{"compound": "NiSi", "space_group": "Pnma", "system": "MnP prototype, b < a < c setting, negative hydrostatic pressure", "method": "r²SCAN", "separation r(Ni–Ni) of the neighboring atoms pulled apart most on loading to 0% mean linear strain [angstrom]": 2.686, "separation r(Ni–Ni) of the neighboring atoms pulled apart most on loading to 0.8% mean linear strain [angstrom]": 2.723, "separation r(Ni–Ni) of the neighboring atoms pulled apart most on loading to 2% mean linear strain [angstrom]": 2.774, "separation r(Ni–Ni) of the neighboring atoms pulled apart most on loading to 4% mean linear strain [angstrom]": 2.868, "separation r(Ni–Ni) of the neighboring atoms pulled apart most on loading to 6% mean linear strain [angstrom]": 2.981}